DFT results

We ran r2SCAN meta-GGA on a (0 1 1)-oriented surface of orthorhombic Ir₃B₂ (iridium boride) in Imma, #74 (IrB termination above Ir) and found that its vacuum work function is 5.18 eV.
We ran HSE06 hybrid DFT on a Si antisite on the C site paired with a Si antisite on the C site (SiC–SiC) in 4H-silicon carbide and found that its pair binding energy for EF at the VBM (isolated defects minus complex) is 1.32 eV, its pair binding energy for EF at midgap (isolated defects minus complex) is 0.08 eV, its pair binding energy for EF at the CBM (isolated defects minus complex) is 0.08 eV and its pair binding energy for neutral defects (isolated defects minus complex) is 0.08 eV.
We ran HSE06 hybrid DFT on the (100) surface of matlockite-type BaClF in P4/nmm (ending in half a plane of BaClF over BaClF, from the bulk band edges) and found that its ionization potential is 7.25 eV.
We ran r2SCAN meta-GGA on the Bi_Tb + Tb_Bi antisite pair in tetragonal Tb₂BiO₂ (terbium bismuth oxide) in I4/mmm, #139 (charge: 0) and found that its formation energy of a close antisite pair is 7.96 eV.
When a (1 1 0)-oriented surface of tetragonal potassium tetrabromoplatinate(II) in P4/mmm, #123 (a half layer of K termination above Br) is calculated with r2SCAN+rVV10, the surface energy γ is 0.33 J m⁻².
When tetragonal Mn-Ni-Al compound MnNi₂Al₃(1 0 0) surface in P4/mmm, #123 (a half layer of MnNi₂ termination above 3 Al) is calculated with r2SCAN meta-GGA, the Δz of surface Mn (positive away from the slab center) is -0.04 Å and the Δz of surface Ni (positive away from the slab center) is -0.19 Å.
We ran r2SCAN meta-GGA on a (1 1 0)-oriented surface of monoclinic ZnPdGaO₄ (zinc palladium gallium oxide) in C2/m, #12 (a half layer of Pd termination above Zn) and found that its direction-averaged surface stress (tensile positive) is 0.4 N/m.
In experiments on Ag2CO3 (P21/m), the density is 6077 kg/m³ (298 K). We ran r2SCAN+rVV10 on Ag2CO3 in C2/c and found that its energy above the hull (EAH) is 27 meV atom⁻¹, its E_coh is 4.61 eV/atom and its density is 6.19 g/cm^3.
When beta-lithium orthotantalate(1 1 0) surface (Li₂O₂ termination above Li) is calculated with r2SCAN meta-GGA, the surface energy γ is 0.95 J m⁻².
When interstitial O in pre-perovskite PbTiO3 in I4/m (in the growth that favours it most) is calculated with r2SCAN with HSE06 band edges (remark: further charges may be stable), the formation energy for EF in the middle of the band gap is 1.60 eV.
We ran r2SCAN with HSE06 band edges on an As vacancy (VAs) in tetragonal NbO(AsO₄) in P4/n, #85 (remark: further charges may be stable) and found that its (2+/3+) charge transition level above the VBM is 0.97 eV, its (2+/3+) charge transition level below the CBM is 3.86 eV, its (0/2+) charge transition level above the VBM is 2.11 eV, its (0/2+) charge transition level below the CBM is 2.73 eV, its (-/0) charge transition level above the VBM is 2.67 eV and its (-/0) charge transition level below the CBM is 2.16 eV.
We ran HSE06 hybrid DFT on a substitutional B impurity at the Ga site paired with a F interstitial (B(Ga)–Fᵢ) in alpha-gallium nitride (remark: B_Ga–F_i can rearrange into a lower defect; shallow levels aren't counted) and found that its lowest stable net charge is -1 e.